According to r²SCAN, an O atom (bonded to 1 In and 2 Ga; 2.42 Å from the defect) at an O vacancy (charge 0; the missing O was bonded to 4 Ga; nearest metals Ga at 1.8 Å, Ga at 2.1 Å, Ga at 2.3 Å, Ga at 2.3 Å and Ga at 3.2 Å) in non-crystalline In-Ga oxide of metal composition In:Ga = 1:2 (remark: such values missed their lab check; a learned potential made the glass) has a C_Q(¹⁷O) of 3.95 MHz and an asymmetry η$_{Q}$ of the quadrupole coupling tensor of 0.67. At the HSE06 on r²SCAN geometries level, an O atom (bonded to 1 Ga and 2 Zn; 2.29 Å from the defect) at interstitial H (charge +1; as a hydroxyl; nearest metals Zn at 2.3 Å, Ga at 2.4 Å, Zn at 2.8 Å, Zn at 2.9 Å and Zn at 3.1 Å) in a-InGaZnO$_{4}$ (low density, 5.53 g/cc) (remark: such values missed their lab check; a learned potential made the glass) shows a C_Q(¹⁷O) of -4.02 MHz. According to HSE06 on r²SCAN geometries, an O atom (bonded to 2 Ga and 2 Zn; to 2 Ga and 1 Zn without the defect; 3.09 Å from the defect) at an O vacancy holding one H (charge -1; as H on metal; the missing O was bonded to 1 In and 2 Ga; nearest metals Ga at 1.5 Å, Ga at 1.7 Å, In at 2.7 Å, Zn at 3.1 Å and In at 3.5 Å) in non-crystalline In–Ga–Zn oxide with [In]:[Ga]:[Zn] = 1:3:2 (remark: such values missed their lab check; a learned potential made the glass; metals trap two of the electrons, and in HSE06 such forms are almost never as stable as charge +1) has a C_Q(¹⁷O) of 3.29 MHz. At the r²SCAN level, an O atom (bonded to 2 In, 1 Ga and 1 Zn; to 2 In and 1 Ga without the defect; 3.63 Å from the defect) at interstitial H (charge -1; as a hydroxyl; nearest metals In at 2.6 Å, In at 2.7 Å, In at 3.0 Å, Zn at 3.0 Å and In at 3.2 Å) in non-crystalline In–Ga–Zn oxide with [In]:[Ga]:[Zn] = 4:2:3 (remark: such values missed their lab check; a learned potential made the glass; metals trap two of the electrons, and in HSE06 such forms are almost never as stable as charge +1) shows a C_Q(¹⁷O) of 1.52 MHz and an asymmetry η$_{Q}$ of the quadrupole coupling tensor of 0.17. At the HSE06 on r²SCAN geometries level, an O atom (bonded to 2 In, 1 Ga and 1 Zn; 3.73 Å from the defect) at an O vacancy (charge +2; the missing O was bonded to 3 In; nearest metals In at 2.1 Å, In at 2.4 Å, In at 2.5 Å, Ga at 3.1 Å and Zn at 3.5 Å) in non-crystalline In–Ga–Zn oxide with [In]:[Ga]:[Zn] = 5:1:3 (remark: such values missed their lab check; a learned potential made the glass) shows a C_Q(¹⁷O) of -2.25 MHz. According to LAK on r²SCAN geometries, an O atom (bonded to 3 In and 1 Zn; 3.01 Å from the defect) at interstitial H (charge -1; as H on metal; nearest metals In at 1.8 Å, In at 2.1 Å, In at 2.7 Å, Zn at 3.1 Å and Zn at 3.4 Å) in non-crystalline In-Zn oxide of metal composition In:Zn = 2:1 (remark: such values missed their lab check; a learned potential made the glass; usually not the lowest form at this charge) has a C_Q(¹⁷O) of -2.30 MHz. According to LAK on r²SCAN geometries, an O atom (bonded to 3 In at 2.08 to 2.14 Å) in non-crystalline In–Ga–Zn oxide with [In]:[Ga]:[Zn] = 2:1:1 (defect-free, quenched sample 1) (remark: such values missed their lab check; a learned potential made the glass) has a C_Q(¹⁷O) of 5.13 MHz. According to LAK on r²SCAN geometries, an O atom (bonded to 2 In and 1 Zn; 3.90 Å from the defect) at an O vacancy holding two H (charge 0; as two H on metals; the missing O was bonded to 3 In; nearest metals In at 2.0 Å, In at 2.1 Å, In at 2.3 Å, In at 2.8 Å and In at 3.3 Å) in non-crystalline In-Zn oxide of metal composition In:Zn = 5:1 (remark: such values missed their lab check; a learned potential made the glass) has a C_Q(¹⁷O) of -4.46 MHz. At the HSE06 on r²SCAN geometries level, an O atom (bonded to 2 In and 2 Zn; 3.02 Å from the defect) at interstitial H (charge -1; as a hydroxyl; nearest metals Zn at 2.4 Å, Zn at 2.5 Å, In at 2.6 Å, In at 2.6 Å and In at 2.8 Å) in non-crystalline In-Zn oxide of metal composition In:Zn = 1:2 (remark: such values missed their lab check; a learned potential made the glass; it may ionize in a larger cell; metals trap two of the electrons, and in HSE06 such forms are almost never as stable as charge +1; includes a lasting rearrangement of the glass) shows a C_Q(¹⁷O) of 6.74 MHz. According to HSE06 on r²SCAN geometries, an O atom (neighbours Ga at 1.85 Å (which has 3 O), Ga at 1.88 Å (4 O), Zn at 1.92 Å (3 O); 2.8 Å from the defect) at an O vacancy (charge 0; the missing O was bonded to 2 Ga and 2 Zn; nearest metals Zn at 1.7 Å, Ga at 1.8 Å, Ga at 1.8 Å, Zn at 2.6 Å and Zn at 3.1 Å) in non-crystalline Ga-Zn oxide of metal composition Ga:Zn = 1:1 (remark: such values missed their lab check; a learned potential made the glass) has a C_Q(¹⁷O) of 6.54 MHz and an asymmetry η$_{Q}$ of the quadrupole coupling tensor of 0.47. At the r²SCAN level, an O atom (bonded to 4 Zn; 3.17 Å from the defect) at an O vacancy (charge 0; the missing O was bonded to 1 Ga and 2 Zn; nearest metals Ga at 1.6 Å, Zn at 1.7 Å, Zn at 2.4 Å, Zn at 2.8 Å and Zn at 2.8 Å) in non-crystalline Ga-Zn oxide of metal composition Ga:Zn = 1:5 (remark: such values missed their lab check; a learned potential made the glass) shows a C_Q(¹⁷O) of -2.54 MHz and an asymmetry η$_{Q}$ of the quadrupole coupling tensor of 0.56. At the r²SCAN with semicore states level, an O atom (bonded to 2 In, 1 Ga and 1 Zn at 1.85 to 2.34 Å) in non-crystalline In–Ga–Zn oxide with [In]:[Ga]:[Zn] = 3:1:2 (defect-free, quenched sample 6) (remark: such values missed their lab check; a learned potential made the glass) shows a C_Q(¹⁷O) of -2.21 MHz. According to HSE06 on r²SCAN geometries, an O atom (bonded to 3 Ga at 1.85 to 1.90 Å) (the higher in coupling of 2 such) in amorphous In-Ga-Zn oxide (In:Ga:Zn = 1:2:1) (defect-free, quenched sample 4) (remark: such values missed their lab check; a learned potential made the glass) has a C_Q(¹⁷O) of 6.41 MHz. At the HSE06 on r²SCAN geometries level, an O atom (bonded to 1 Ga and 2 Zn; 2.99 Å from the defect) at an O vacancy (charge 0; the missing O was bonded to 1 Ga and 3 Zn; nearest metals Ga at 1.6 Å, Zn at 1.6 Å, Zn at 1.9 Å, Zn at 2.5 Å and Zn at 3.3 Å) in non-crystalline In–Ga–Zn oxide with [In]:[Ga]:[Zn] = 1:3:6 (remark: such values missed their lab check; a learned potential made the glass) shows a C_Q(¹⁷O) of 5.74 MHz. According to r²SCAN, an O atom (bonded to 4 In at 2.05 to 2.29 Å) in In$_{2}$O$_{3}$ in the amorphous state (defect-free, quenched sample 3) (remark: such values missed their lab check; a learned potential made the glass) has a C_Q(¹⁷O) of -1.89 MHz and an asymmetry η$_{Q}$ of the quadrupole coupling tensor of 0.35. According to LAK on r²SCAN geometries, an O atom (bonded to 2 In and 2 Zn; 3.04 Å from the defect) at an O vacancy (charge 0; the missing O was bonded to 3 In and 1 Zn; nearest metals In at 1.5 Å, Zn at 1.8 Å, In at 2.3 Å, In at 2.9 Å and Zn at 3.3 Å) in amorphous In-Ga-Zn oxide (In:Ga:Zn = 5:1:6) (remark: such values missed their lab check; a learned potential made the glass) has a C_Q(¹⁷O) of -1.77 MHz. According to HSE06 on r²SCAN geometries, an O atom (bonded to 4 In and 1 Ga at 2.19 to 2.36 Å) in amorphous In-Ga oxide (In:Ga = 1:1) (defect-free, quenched sample 3) (remark: such values missed their lab check; a learned potential made the glass) has a C_Q(¹⁷O) of -1.94 MHz. According to r²SCAN with semicore states, an O atom (bonded to 3 Ga at 1.83 to 1.89 Å) in non-crystalline Ga-Zn oxide of metal composition Ga:Zn = 2:1 (defect-free, quenched sample 2) (remark: such values missed their lab check; a learned potential made the glass) has a C_Q(¹⁷O) of 5.19 MHz. At the r²SCAN level, an O atom (bonded to 3 In and 1 Zn; 3.87 Å from the defect) at an O vacancy holding two H (charge +2; as one H on metal and a hydroxyl; the missing O was bonded to 1 In and 3 Zn; nearest metals In at 2.0 Å, Zn at 2.1 Å, Zn at 2.3 Å, Zn at 2.8 Å and Zn at 3.1 Å) in non-crystalline In–Ga–Zn oxide with [In]:[Ga]:[Zn] = 3:1:1 (remark: such values missed their lab check; a learned potential made the glass) shows a C_Q(¹⁷O) of -2.98 MHz and an asymmetry η$_{Q}$ of the quadrupole coupling tensor of 0.46. At the r²SCAN level, an O atom (bonded to 2 In and 1 Zn at 1.89 to 2.05 Å) in non-crystalline In–Ga–Zn oxide with [In]:[Ga]:[Zn] = 1:1:4 (defect-free, quenched sample 1) (remark: such values missed their lab check; a learned potential made the glass) shows a C_Q(¹⁷O) of 4.79 MHz and an asymmetry η$_{Q}$ of the quadrupole coupling tensor of 0.50. At the HSE06 on r²SCAN geometries level, an O atom (bonded to 1 In, 1 Ga and 2 Zn; to 1 In, 1 Ga and 1 Zn without the defect; 2.15 Å from the defect) at an O vacancy (charge +2; the missing O was bonded to 1 In, 1 Ga and 2 Zn; nearest metals Zn at 1.8 Å, In at 2.1 Å, Zn at 2.5 Å, Ga at 2.7 Å and Zn at 3.1 Å) in amorphous In-Ga-Zn oxide (In:Ga:Zn = 2:1:3) (remark: such values missed their lab check; a learned potential made the glass; includes a lasting rearrangement of the glass) shows a C_Q(¹⁷O) of 3.18 MHz. According to r²SCAN, an O atom (bonded to 4 In; 3.95 Å from the defect) at interstitial H (charge +1; as a hydroxyl; nearest metals Zn at 2.4 Å, In at 2.4 Å, Zn at 2.6 Å, Ga at 2.7 Å and Zn at 2.9 Å) in amorphous In-Ga-Zn oxide (In:Ga:Zn = 2:2:1) (remark: such values missed their lab check; a learned potential made the glass) has a C_Q(¹⁷O) of 1.85 MHz and an asymmetry η$_{Q}$ of the quadrupole coupling tensor of 0.43. According to r²SCAN with semicore states, an O atom (bonded to 4 Ga at 1.87 to 2.32 Å) in Ga$_{2}$O$_{3}$ in the amorphous state (defect-free, quenched sample 4) (remark: such values missed their lab check; a learned potential made the glass) has a C_Q(¹⁷O) of 3.71 MHz. According to HSE06 on r²SCAN geometries, an O atom (bonded to 3 In; 3.58 Å from the defect) at an O vacancy holding one H (charge -1; as H on metal; the missing O was bonded to 3 In and 1 Ga; nearest metals Ga at 1.6 Å, In at 2.3 Å, In at 2.6 Å, In at 3.0 Å and In at 3.6 Å) in non-crystalline In-Ga oxide of metal composition In:Ga = 3:1 (remark: such values missed their lab check; a learned potential made the glass; it may ionize in a larger cell; metals trap two of the electrons, and in HSE06 such forms are almost never as stable as charge +1; the sign means little, as η is near 1) has a C_Q(¹⁷O) of 4.50 MHz.